{"formula": "bixbyite diindium trioxide", "case": "magnesium-for-indium substitution (Mg_{In}), on the In site with 6 O neighbours at a mean 2.19 Å, net spin 1 μB at charge 0 and 0 μB at charge -1, in a metastable form at charge -1", "xc": "DD-r2SCAN + one-dimensional multiphonon theory with HSE06 coupling", "remark": "the same atoms are lower as another defect; the host also self-traps holes; from an extrapolated curve; near or past the s-wave limit, so it only shows fast capture; such values missed their lab check badly, and real capture can be far faster", "direct nonradiative multiphonon hole capture cross section at T = 300 K, initial charge state -1 [cm²]": 1.4e-13}
{"formula": "wurtzite gallium mononitride", "sg": "P63mc, no. 186", "case": "iron–vacancy defect pair (Fe_{Ga}–V_{N}), net spin 4 μB at charge +2 and 5 μB at charge +1", "xc": "r2SCAN + one-dimensional multiphonon theory with HSE06 coupling", "remark": "such values missed their lab check badly, and real capture can be far faster", "direct nonradiative multiphonon hole capture cross section at T = 300 K, initial charge state +1 [cm²]": 1.9e-20}
{"formula": "wurtzite aluminium nitride", "sg": "P63mc, no. 186", "case": "carbon–vacancy defect pair (C_{N}–V_{Al}), net spin 0 μB at charge +2 and 1 μB at charge +1", "xc": "HSE06 + one-dimensional multiphonon theory", "remark": "it has rearranged away from the named sites; the same atoms are lower as another defect; one charge is never the lowest (negative U); an unsure charge correction; other routes probably dominate; such values missed their lab check badly, and real capture can be far faster", "direct non-radiative multiphonon capture cross-section for electrons at 300 K, defect initially in charge state +2 [cm²]": 1.1e-20, "direct non-radiative multiphonon capture cross-section for electrons at 150 K, defect initially in charge state +2 [cm²]": 1.5e-20, "direct non-radiative multiphonon capture cross-section for electrons at 450 K, defect initially in charge state +2 [cm²]": 1.6e-20, "electron capture coefficient Cn at 300 K by direct multiphonon capture, initial charge state +2 [cm³/s]": 2.3e-13, "thermal activation energy of σn near 300 K, electron capture at q = +2 [eV]": 0.01}
{"formula": "β-trisilicon tetranitride", "case": "vacancy–hydrogen defect pair (V_{N}–H_{i}), on the N site with 3 Si neighbours at a mean 1.73 Å, net spin 1 μB at charge +1 and 0 μB at charge 0, in a metastable form at charge 0", "xc": "HSE06 + one-dimensional multiphonon theory", "remark": "one charge is never the lowest (negative U); such values missed their lab check badly, and real capture can be far faster", "direct nonradiative multiphonon hole capture cross section at T = 300 K, initial charge state 0 [cm²]": 9.6e-18, "direct nonradiative multiphonon hole capture cross section at T = 150 K, initial charge state 0 [cm²]": 1.2e-17, "direct nonradiative multiphonon hole capture cross section at T = 450 K, initial charge state 0 [cm²]": 8.9e-18, "hole capture coefficient Cp at 300 K by direct multiphonon capture, initial charge state 0 [cm³/s]": 1.1e-10, "thermal activation energy of σp near 300 K, hole capture by the defect in charge state 0 [eV]": -0.01}